- VBO4 in P-43n, #218: r2SCAN+U D_calc 1.99 g/cc, energy relative to competing phases 33 meV/atom
- Pb13Bi10Te15 in C2/m, #12: r2SCAN+rVV10 D_calc 8.55 g/cc, energy relative to competing phases 38 meV/atom, energy of cohesion 3.04 eV/atom, total DOS at the Fermi energy 0.17 per eV per atom
- AlTaO4 in C2/m: r2SCAN+rVV10 D_calc 6.44 g/cc, energy relative to competing phases 28 meV/atom, energy of cohesion 7.15 eV/atom; vs measured: AlTaO4 (alumotantite, Pbcn): density 7.47 g/cm³
- Ni5SbTe2 in I4/mmm, #139: r2SCAN+rVV10 D_calc 8.25 g/cc, energy relative to competing phases -9 meV/atom, energy of cohesion 4.20 eV/atom, total DOS at the Fermi energy 0.64 per eV per atom
- GeTe2 in P3m1, #156: r2SCAN+D4 D_calc 6.10 g/cc, energy relative to competing phases 45 meV/atom
- Cd3O2S in Cc, #9: DFT-r2SCAN D_calc 5.91 g/cc, energy relative to competing phases 88 meV/atom, energy of cohesion 2.99 eV/atom
- Hf6Sn3C4 in R3m, #160: DFT-r2SCAN D_calc 11.40 g/cc, energy relative to competing phases 69 meV/atom, energy of cohesion 6.84 eV/atom, total DOS at the Fermi energy 0.31 per eV per atom
- Cu3Ga5As2Te6 in I-43m, #217: r2SCAN+rVV10 D_calc 5.85 g/cc, energy relative to competing phases 13 meV/atom, energy of cohesion 3.37 eV/atom